Simulation summary

Task: estimate the r²SCAN+rVV10 result for Cs2SrZnCl6 [Fm-3m].
Answer: CBM effective mass 0.45 m₀

Q: What does r2SCAN meta-GGA give for tetragonal PtS (platinum monosulfide) [P4<sub>2</sub>/m]?
A: The CBM effective mass is 0.66 m₀.

Q: What does r2SCAN meta-GGA give for orthorhombic LiGaOS [Pmc2<sub>1</sub>]?
A: The CBM effective mass is 0.34 m₀.

Task: estimate the r²SCAN+rVV10 result for tetragonal Cs<sub>2</sub>CdPdCl<sub>6</sub> [I4/mmm].
Answer: CBM effective mass 0.96 m₀

Task: estimate the r²SCAN+rVV10 result for monoclinic Tl<sub>2</sub>Pb<sub>3</sub>Br<sub>8</sub> [C2/m].
Answer: CBM effective mass 0.58 m₀

Q: What does r²SCAN+U give for monoclinic SrMnO<sub>3</sub> (strontium manganite) [C2/m]?
A: The CBM effective mass is 3.10 m₀.

Task: estimate the r2SCAN meta-GGA result for monoclinic PuTi<sub>2</sub>O<sub>6</sub> [C2/m].
Answer: CBM effective mass 7.20 m₀

Task: estimate the r²SCAN+U result for FeCrTeO6 [P42nm].
Answer: CBM effective mass 2.70 m₀

Q: What does r²SCAN+U give for trigonal TlCeMo<sub>2</sub>O<sub>8</sub> [P-3m1]?
A: The CBM effective mass is 2.00 m₀.

Q: What does r²SCAN+rVV10 give for CsSiHTeSe [Cm]?
A: The CBM effective mass is 0.30 m₀.

Q: What does r²SCAN+rVV10 give for monoclinic RbBrCl<sub>6</sub> [C2/m]?
A: The CBM effective mass is 0.95 m₀.

Task: estimate the r2SCAN meta-GGA result for hexagonal K<sub>3</sub>Li<sub>2</sub>Ba<sub>3</sub>Al<sub>4</sub>O<sub>2</sub>(BO<sub>3</sub>)<sub>6</sub>F [P-62c].
Answer: CBM effective mass 0.53 m₀

Task: estimate the r²SCAN+rVV10 result for orthorhombic C<sub>11</sub>H<sub>8</sub>N<sub>2</sub> [Fdd2].
Answer: CBM effective mass 8.10 m₀

Q: What does r²SCAN+rVV10 give for Ba2GeS4 [P21/m]?
A: The CBM effective mass is 0.84 m₀.

Task: estimate the r2SCAN meta-GGA result for triclinic La<sub>2</sub>Bi<sub>7</sub>O<sub>14</sub> [P1].
Answer: CBM effective mass 5.00 m₀

Task: estimate the r2SCAN meta-GGA result for In2NpO6 [P42/mnm].
Answer: CBM effective mass 2.90 m₀

Q: What does r²SCAN+rVV10 give for monoclinic Rb<sub>2</sub>Na<sub>2</sub>PaSe<sub>4</sub> [C2/m]?
A: The CBM effective mass is 7.50 m₀.

Q: What does r2SCAN meta-GGA give for cubic MoFeSn [F-43m]?
A: The CBM effective mass is 0.17 m₀.

Task: estimate the r2SCAN meta-GGA result for SrPd2F8 [C2/m].
Answer: CBM effective mass 3.30 m₀

Task: estimate the r2SCAN meta-GGA result for CeCoH6 [R-3m].
Answer: CBM effective mass 0.93 m₀

Task: estimate the r²SCAN+U result for AgCoPO4 [P-1].
Answer: CBM effective mass 0.56 m₀

Task: estimate the r²SCAN+rVV10 result for rhombohedral CaC<sub>2</sub>S<sub>2</sub>O<sub>6</sub>F<sub>6</sub> (calcium trifluoromethanesulfonate) [R-3].
Answer: CBM effective mass 0.91 m₀

Q: What does r²SCAN+rVV10 give for rhombohedral CdAt<sub>2</sub> [R-3m]?
A: The CBM effective mass is 0.29 m₀.

Q: What does r²SCAN+U give for monoclinic Na<sub>2</sub>InUBr<sub>8</sub> [P2/m]?
A: The CBM effective mass is 0.67 m₀.

Task: estimate the r2SCAN meta-GGA result for hexagonal Ca<sub>2</sub>ZnP<sub>2</sub> [P6<sub>3</sub>/mmc].
Answer: CBM effective mass 0.44 m₀

Q: What does r2SCAN meta-GGA give for tetragonal K<sub>2</sub>PuO<sub>4</sub> [I4/mmm]?
A: The CBM effective mass is 3.70 m₀.

Q: What does r²SCAN+U+rVV10 give for triclinic MnSb<sub>2</sub>F<sub>12</sub> [P-1]?
A: The CBM effective mass is 0.76 m₀.

Task: estimate the r2SCAN meta-GGA result for cubic Ag<sub>3</sub>AuS<sub>2</sub> [I4<sub>1</sub>32].
Answer: CBM effective mass 0.26 m₀

Task: estimate the r2SCAN meta-GGA result for NaLi2Ba3H9 [P-3m1].
Answer: CBM effective mass 0.43 m₀

Task: estimate the r²SCAN+rVV10 result for TlBiCl4 [C2/c].
Answer: CBM effective mass 1.60 m₀

Task: estimate the r2SCAN meta-GGA result for rhombohedral K<sub>4</sub>ScPu<sub>3</sub>O<sub>8</sub> [R-3m].
Answer: CBM effective mass 1.10 m₀

Q: What does r²SCAN+rVV10 give for monoclinic C<sub>2</sub>H<sub>8</sub>FN<sub>4</sub>O<sub>4</sub>P [Cc]?
A: The CBM effective mass is 5.10 m₀.